Computed values

Q: What does r²SCAN-D4/SMD//B3LYP-D4 give for the aqueous HF + H3O⁺ etch step on an oxidized Zr nitride surface (cluster Zr(OH)3-NH2, Zr-N bond broken) (3 additional explicit water molecules, 1 M preassociated etchant, incoming ligand binds to the metal first) (remark: this method missed its lab check; the change with temperature is unreliable; the metal has fewer neighbors than in many solids, so may react far more easily than its film; the metal may hold too few waters; ωB97M-V's barriers on metals are below measured ones)?
A: The log10 k (Eyring, per bond, k in s⁻¹, 80 °C, 1 M preassociated etchant) is 6.1.

Task: estimate the r²SCAN-D4/SMD//B3LYP-D4 result for the aqueous cleavage of the Si-N bond of Si(CH3)(OH)2-NHSiH3 (a cluster model of SiCN) by H3PO4 (3 further explicit waters, etchant at 1 mol/L, associative path) (remark: this method missed its lab check; the change with temperature is unreliable; ωB97M-V's Si-N barriers are far below those from measured etch rates).
Answer: per-bond log10 TST rate (rate in s⁻¹) for 1 M etchant at T = 80 °C 5.3 and per-bond log10 TST rate (rate in s⁻¹) for 1 M etchant at T = 160 °C 4.6

Task: estimate the PBE0-D3(BJ)/SMD//B3LYP-D4 result for the reaction SiH2(GeH3)-GeH3 + HO2⁻ (aq, Si-Ge cleavage, anion O-O bond kept, SiGe cluster model) (plus 3 explicit H2O, etchant conc. 1 M, proceeding associatively) (remark: this method missed its lab check; the change with temperature is unreliable; ωB97M-V's barriers for Ge and SiGe are far above those from measured etch rates).
Answer: per-bond log10 TST rate (rate in s⁻¹) for 1 M etchant at T = 80 °C 4.5

Task: estimate the DLPNO-CCSD(T)/CBS//B3LYP-D4 plus ωB97M-V/SMD solvation result for Si-Si bond cleavage in Si(SiH3)2(OH)-SiH3 (a cluster model of silicon) by HF2⁻ in aqueous solution (1 further explicit water, etchant at 1 mol/L, associative path) (remark: this method missed its lab check; the change with temperature is unreliable; rough, as its top isn't a saddle; with so few waters the separated reactants lie too high, so the etchant seems too reactive).
Answer: per-bond log10 TST rate (rate in s⁻¹) for 1 M etchant at T = 80 °C -0.7

Task: estimate the LC-ωPBE-D3(BJ)/SMD//B3LYP-D4 result for the reaction in which H2O2 in water oxidizes the gallium–antimony bond of the GaSb model cluster GaCl2(H2O)-SbH2 (stepwise oxidation mechanism, 3 additional explicit waters, etchant concentration 1 mol/L) (remark: this method missed its lab check; the change with temperature is unreliable; B3LYP-D4 and ωB97M-V disagree, so the saddle may be misplaced; the metal has fewer neighbors than in many solids, so may react far more easily than its film; the metal may hold too few waters; ωB97M-V's barriers on metals are below measured ones).
Answer: per-bond log10 TST rate (rate in s⁻¹) for 1 M etchant at T = 80 °C -7.2

Task: estimate the ωB97M-V/C-PCM//B3LYP-D4 result for the aqueous cleavage of the Si-O bond of Si(OSiH3)2(CH3)-OSiH3 (a cluster model of a low-k organosilicate) by H2O2 (keeping its O-O bond) (plus 3 explicit H2O, etchant conc. 1 M, proceeding associatively) (remark: this method missed its lab check; the change with temperature is unreliable).
Answer: per-bond log10 TST rate (rate in s⁻¹) for 1 M etchant at T = 80 °C -6.2

Q: What does PBE0-D3(BJ)/SMD//B3LYP-D4 give for the aqueous cleavage of the Si-Ge bond of SiH2(GeH3)-GeH3 (a cluster model of SiGe) by OH⁻ (3 further explicit waters, etchant at 1 mol/L, associative path) (remark: this method missed its lab check; the change with temperature is unreliable; ωB97M-V's barriers for Ge and SiGe are far above those from measured etch rates)?
A: The per-bond log10 TST rate (rate in s⁻¹) for 1 M etchant at T = 80 °C is 3.0.

Q: What does DLPNO-CCSD(T)/CBS//B3LYP-D4 plus ωB97M-V/SMD solvation give for the aqueous oxidation of the Si-Si bond of Si(OH)3-SiH3 (a cluster model of silicon) by H2O2 (2 further explicit waters, etchant at 1 mol/L, multistep oxidation) (remark: this method missed its lab check; the change with temperature is unreliable)?
A: The per-bond log10 TST rate (rate in s⁻¹) for 1 M etchant at T = 80 °C is -1.7.

Task: estimate the ωB97M-V/C-PCM//B3LYP-D4 result for Si–O bond scission in Si(OH)2F-OSiH3, a molecular model of SiO2, via acidic hydrolysis with H3O⁺ in water (plus 3 explicit H2O, etchant conc. 1 M, proceeding associatively) (remark: this method missed its lab check; the change with temperature is unreliable; probably too high, as the hydronium must stay beside the bond).
Answer: per-bond log10 TST rate (rate in s⁻¹) for 1 M etchant at T = 80 °C -3.8 and per-bond log10 TST rate (rate in s⁻¹) for 1 M etchant at T = 160 °C -2.8

Q: What does ωB97M-V/C-PCM//B3LYP-D4 give for the ethylenediamine-assisted reaction Si(OSiH3)(OH)2-OSiH3 + H2O (aq, Si-O cleavage, SiO2 cluster model) (plus 3 explicit H2O, etchant conc. 1 M, proceeding associatively) (remark: this method missed its lab check; the change with temperature is unreliable)?
A: The per-bond log10 TST rate (rate in s⁻¹) for 1 M etchant at T = 80 °C is 3.0.

Task: estimate the PBE0-D3(BJ)/SMD//B3LYP-D4 result for the aqueous cleavage of the V-O bond of VO(OH)2-OVO(OH)2 (a cluster model of V2O5) by F⁻ (3 further explicit waters, etchant at 1 mol/L, a path on which the metal first binds the new group) (remark: this method missed its lab check; the change with temperature is unreliable; the metal has fewer neighbors than in many solids, so may react far more easily than its film; the metal may hold too few waters; ωB97M-V's barriers on metals are below measured ones; forms with a further bridge, which can be much lower, were left out).
Answer: per-bond log10 TST rate (rate in s⁻¹) for 1 M etchant at T = 80 °C 6.0

Q: What does LC-ωPBE-D3(BJ)/SMD//B3LYP-D4 give for water attack on GeH(SiH3)(OH)–H (molecular model of SiGe) with Ge–H bond scission in the aqueous phase (direct mechanism in pure water, no adduct, 3 extra explicit H2O) (remark: this method missed its lab check; the change with temperature is unreliable; ωB97M-V's barriers for Ge and SiGe are far above those from measured etch rates)?
A: The log10(k_Eyring/s⁻¹) per bond at 80 °C in pure water is -12.5 and the log10(k_Eyring/s⁻¹) per bond at 160 °C in pure water is -9.3.